1. H-covered Si(001)-2×1, reaction SnCl4(g) + H* → SnCl3* + HCl(g) (exchange with a surface group; the two bonds swap partners) at a surface Si atom, 2.36 nm² cell: transition-state theory on rev-vdW-DF2//r2SCAN+rVV10 (remark: not checked against measurements; a higher saddle may lie on the way; other bonds change too) log10 of the rate of crossing the barrier in s⁻¹ (from the gas at 1 Torr, per free site, 400 °C) -2.4, log10 of the rate of crossing the barrier in s⁻¹ (from the gas at 1 Torr, per free site, 600 °C) -1.3, log10 of the rate of crossing the barrier in s⁻¹ (from the gas at 1 Torr, per free site, 800 °C) -0.6, log10 of the rate of crossing the barrier in s⁻¹ (from the gas at 1 Torr, per free site, 1000 °C) -0.1, log10 of the rate constant of crossing the barrier in s⁻¹ (from the adsorbed state, 400 °C) 6.5, log10 of the rate constant of crossing the barrier in s⁻¹ (from the adsorbed state, 600 °C) 8.0
2. α-cristobalite SiO2(101) with 4.9 single silanols per nm², reaction O-Hf(NEt2)3* + H2S → O-Hf(NEt2)2(SH)* + HNEt2 (co-reactant's ligand exchange; following O-H* + Hf(NEt2)4 → O-Hf(NEt2)3* + HNEt2; the grafted Hf is bonded to one O and one OH of the surface), 1.63 nm² cell: transition-state theory on rev-vdW-DF2//r2SCAN+rVV10 (remark: r2SCAN+rVV10 missed its lab check on barriers; a higher saddle may lie on the way; a lower path may exist) log10 of the rate of crossing the barrier in s⁻¹ (from the gas at 1 Torr, per free site, 100 °C) -3.0, log10 of the rate of crossing the barrier in s⁻¹ (from the gas at 1 Torr, per free site, 200 °C) -1.8, log10 of the rate of crossing the barrier in s⁻¹ (from the gas at 1 Torr, per free site, 300 °C) -0.9, log10 of the rate of crossing the barrier in s⁻¹ (from the gas at 1 Torr, per free site, 400 °C) -0.3, log10 of the rate constant of crossing the barrier in s⁻¹ (from the adsorbed state, 100 °C) 2.1, log10 of the rate constant of crossing the barrier in s⁻¹ (from the adsorbed state, 200 °C) 4.4